Calculated properties

Ba (Fm-3m), (111) surface, 7.1 Å film by LDA => workfunction 2.6 eV [experiment: Ba (Im-3m): work function 2.49 eV (average of many determinations)]
PtNiGeSi (Pmn21), (100) surface, 5.3 Å film by PW91 => workfunction 4.6 eV
PtFe3 intermetallic, slab cut parallel to the (111) plane, thickness ≈ 8 Å by PBE => workfunction 4.9 eV
tungsten molybdenum silicide W2MoSi6 (C222), (001) surface, film thickness 6.6 Å by PBEsol => workfunction 4.3 eV
AuCd intermetallic, slab cut parallel to the (11-20) plane, thickness ≈ 8 Å, In substituted for the outermost Cd by PBE+D4 => workfunction 4.2 eV
(001) β-MoNi4 surface, film thickness 5.3 Å by PBE => workfunction 4.7 eV
lanthanum nickel sulfide La2NiS4 (I4/mmm), (100) surface, film thickness 4.7 Å by PBE => workfunction 5.2 eV
strontium nitride Sr2N (R-3m), (11-20) surface, film thickness 3.8 Å by PBE => workfunction 1.6 eV
NaO2, (010) film, about 8 Å thick, with C for the outermost O by PBEsol => workfunction 3.2 eV
PtTe (P63/mmc), (10-10) surface, 18.3 Å film by PBE => workfunction 4.6 eV
tantalum niobium carbide Ta2NbC3 (Immm), (010) surface, film thickness 4.5 Å by LDA => workfunction 3.6 eV
Zr2IrAuSn2 intermetallic (R3m), (11-20) surface, film thickness 6.8 Å by LDA => workfunction 4.3 eV
(001) GeSiZr surface (C2/c), film thickness 11.3 Å by PBE => workfunction 3.5 eV
thorium antimonide ThSb, slab cut parallel to the (001) plane, thickness ≈ 13 Å, As substituted for the outermost Sb by rev-vdW-DF2 => workfunction 3.4 eV
barium aluminum silicide BaAlSi (P-6m2), (11-20) surface, film thickness 8.6 Å by LDA => workfunction 3.4 eV
(110) full-Heusler Co2GeMn surface, film thickness 6.0 Å by PBEsol => workfunction 4.7 eV
titanium platinum silicide TiPtSi2 (Pmn21), (010) surface, film thickness 16.4 Å by PBE+rVV10L => workfunction 4.2 eV
lithium platinum boride Li2Pt3B (P4332), (001) surface, film thickness 8.4 Å by r2SCAN+rVV10 => workfunction 4.5 eV
CoFe intermetallic (Cmmm), (010) surface, film thickness 6.0 Å by LDA => workfunction 4.7 eV
nickel thallium sulfide Ni2TlS2, slab cut parallel to the (101) plane, thickness ≈ 7 Å by r2SCAN => workfunction 4.9 eV
Co3Ir intermetallic (P63/mmc), (0001) surface, film thickness 8.2 Å by PBE => workfunction 5.1 eV
Li5Sn2 intermetallic (R-3m), (0001) surface, film thickness 13.2 Å by PBE => workfunction 3.4 eV
(110) body-centered cubic Li surface, film thickness 12.1 Å by r2SCAN => workfunction 3.2 eV [experiment: Li (bcc, Im-3m): work function 2.93 eV (298 K)]
PtPdSi (P-62m), (10-10) surface, 5.6 Å film by PBE => workfunction 4.9 eV
PdNiGe2 (P21/m), (010) surface, 7.1 Å film by PBE => workfunction 4.5 eV
zirconium nitride ZrN, slab cut parallel to the (10-10) plane, thickness ≈ 8 Å, Ta substituted for the outermost Zr by LDA => workfunction 4.1 eV
(001) AlBMo MAB phase surface, film thickness 7.7 Å by vdW-DF => workfunction 4.2 eV
hafnium molybdenum silicide HfMoSi (Pnma), (100) surface, film thickness 3.5 Å by PBEsol => workfunction 3.6 eV
AlInSTe2, free-standing 2D crystal by PBEsol (remark: doubtful) => workfunction 5.5 eV
AgInSn (P3m1), (11-20) surface, 8.5 Å film by PBE => workfunction 4.1 eV
(0001) alpha-Bi surface, film thickness 15.5 Å by PBEsol => workfunction 4.1 eV [experiment: Bi (R-3m): work function 4.23 eV (photoelectric)]
silver indium telluride AgInTe2 (R-3m), (11-20) surface, film thickness 6.3 Å by PBEsol => workfunction 4.7 eV